Simulation summary

Within r²SCAN+rVV10, the ligand transfer F* + AlCl(CH3)2 → Cl* + AlF(CH3)2, which hands Cl to a top Ni atom (originally bonded to 5 F) on NiF2(110) facet (1.20 nm² surface cell) (remark: the ligand ends on another atom) is found to have a r(Cl-Ni) in the product, atoms meant to bond of 3.65 Å.